DFT results

At the optB88-vdW level, Si2GeC (#115) shows a volume of 16 Å³ per atom. Measurements on InAs (cubic, F-43m) find an electron affinity of 4.9 eV. According to LAK, WZ InAs(10-10) surface (slab thickness = 14.9 Å) has an electron affinity of 4.1 eV. According to DFT-PBEsol, a vanadium substitutional on W in zinc tungsten oxide (ZnWO4) (#216) (12.5% V-doped) has a lattice constant a of 8.496 Å, a mean distance from the doped site to its 4 nearest neighbours of 1.704 Å and a change in volume per atom of -0.973 %. At the B3LYP level, an O substitutional on P (site 1 of 3) in GaAl5P3As3 (#156) (substitution level 1/9) (remark: doubtful: the cells may be in different spin or electronic states, so their differences needn't come from the stated change) shows a theoretical widest gap near the Fermi level of 0.456 eV. According to DFT (LDA), scandium aluminum nitride (Sc3Al2N5) (#12) has a hole mass (harmonic mean over directions) of 0.424 m_e. In experiments on PbSe (Fm-3m), the formation enthalpy is -102.9 kJ/mol (298 K). According to DFT (LDA), rock-salt PbSe (#225) has a formation energy of -0.5 eV per atom. At the LDA+SOC level, MoWSeTe3 (#25) shows a theoretical band gap of 0.5 eV. According to DFT-PBEsol, orthorhombic perovskite SrZrO3(001) surface (#62) (slab thickness = 8.6 Å) has an electron affinity of 2.2 eV. At the DFT-PBE level, the (010) face of yttrium scandium nitride (YScN2) (#12) (slab thickness = 6.7 Å) shows an ionization potential of 3.1 eV. As measured, Ti (P63/mmc) has a work function of 4.33 eV (clean surface in vacuum). According to DFT-r2SCAN, face-centered cubic Ti(110) surface (slab thickness = 5.7 Å) has a work function of 3.3 eV. At the r²SCAN+rVV10 level, HfSiC2 (#8) shows a formation energy of -0.2 eV per atom. According to DFT (LDA), KNO3 phase IV(010) surface (#62) (slab thickness = 10.6 Å) has an ionization potential of 6.4 eV. According to PBE+D4, aluminum indium gallium arsenide (Al5In3Ga4As12) (#1) (remark: doubtful: it includes the strain energy of another functional's geometry) has a formation energy of -0.3 eV per atom. At the rev-vdW-DF2 level, the (010) surface of ScInN2 (Pmmn) (4.6 Å film) shows an electron affinity of 3.1 eV. At the DFT-PBEsol level, the (100) face of cobalt nickel boride (CoNiB2) (#11) (slab thickness = 3.7 Å) shows a theoretical band gap of 0.0 eV. According to DFT-PBEsol, a (110) film of CoFe (about 10 Å thick) has a lattice constant a of 2.802 Å, a lattice constant b of 3.963 Å, a mean distance to the nearest neighbour of 2.388 Å and a height between the outermost atoms of 7.973 Å.